DFT results

otherwise clean (110)-oriented Al0.5Ga0.5As surface, reaction H* + H* → H2(g) (recombinative desorption) at two bonded surface atoms (Ga-H and As-H), 1.36 nm² surface cell by r2SCAN+rVV10 (remark: not checked against measurements; one random arrangement of the alloy) -> reaction energy (to the separated products) 0.16 eV, reaction energy (to the adsorbed products, before desorption) 0.08 eV, desorption energy of the gaseous product 0.08 eV